DFT results

isolated neutral Kr–Ba atom pair, lowest electronic state found, spin-unrestricted by scalar-relativistic r2SCAN -> net number of unpaired electrons at 0.8 Å 0.00, net number of unpaired electrons at 0.9 Å 0.00, net number of unpaired electrons at 1 Å 0.00, net number of unpaired electrons at 1.1 Å 0.00, net number of unpaired electrons at 1.2 Å 2, net number of unpaired electrons at 1.5 Å 2
isolated neutral Pd–Sn atom pair, lowest electronic state found, spin-unrestricted by scalar-relativistic PBE0 (remark: unlike r2SCAN's) -> net number of unpaired electrons at 0.45 Å 0.00, net number of unpaired electrons at 0.6 Å 2